First-principles data

AlH(CH<sub>3</sub>)Cl* on Al/Cu-terminated θ-CuAl<sub>2</sub>(101) | rev-vdW-DF2 | change in zero-point vibrational energy (ZPVE) upon adsorption 0.04 eV | net Bader charge of the adsorbate -0.36 e | ΔWF on adsorption, 1.41 nm² per adsorbate -0.01 eV | upper end of the adsorbate's harmonic vibrational spectrum 3020 cm^-1
periclase (magnesium oxide), Au<sub>Mg</sub>, charge +2, spin 1/2, about D4h symmetry | r2SCAN on HSE06 geometries | total spin-up minus spin-down population of the Au atoms 0.38 electrons | total spin-up minus spin-down population of the Mg atoms 0.01 electrons | total spin-up minus spin-down population of the O atoms 0.61 electrons
fluorinated silicate glass (SiOF) containing 7 at.% F (Si<sub>36</sub>F<sub>8</sub>O<sub>68</sub> cell), reaction Si-F + H2S → Si-SH + HF of one molecule with one Si-F bond, at one 1.58 Å bond picked for a low transition state and for a low product, with the attacked Si bonded to 1 F and 3 O, and the leaving F to 1 Si | transition-state theory on r2SCAN+rVV10 (remark: not checked against measurements; the glass is a bond-switching model; no tunnelling or back reaction) | decadic logarithm of the kinetic prefactor in s⁻¹ with the zero-point vibrational term at 25 °C 12.0 | intrinsic rate constant at 400 °C with the molecule in place at the bond (log10 of the value in s⁻¹) -2.5 | log₁₀ k<sub>eff</sub> (effective rate per bond in s⁻¹, equilibrium with 1 bar gas, 400 °C) -5.8 | decadic logarithm of the kinetic prefactor in s⁻¹ with the zero-point vibrational term at 400 °C 11.3 | intrinsic rate constant at 900 °C with the molecule in place at the bond (log10 of the value in s⁻¹) 3.2 | log₁₀ k<sub>eff</sub> (effective rate per bond in s⁻¹, equilibrium with 1 bar gas, 900 °C) -0.8
interstitial Au in a-SiCN:H with 39 at.% H, q = +3, average of the lowest-energy sites of the cells | DFT (r2SCAN) (remark: this method missed its lab check; the glass is a bond-switching model; charge or spin leaves the guest in some cells) | nearest-neighbour distance from Au 2.05 Å